First-principles data

r2SCAN+rVV10 run on OH/H-terminated Si(100)-(2×1) (one of each per dimer, all OH on the same side of the dimer row), reaction O-H* + O-Ta(NMe2)4* → (O)2Ta(NMe2)3* + HNMe2 (later ligand exchange; following O-H* + Ta(NMe2)5 → O-Ta(NMe2)4* + HNMe2; the grafted Ta is bonded to one O of the surface), slab area 1.18 nm² per cell (remark: may be largely strain) finished: length of the new Ta-O bond in the product = 1.94 Å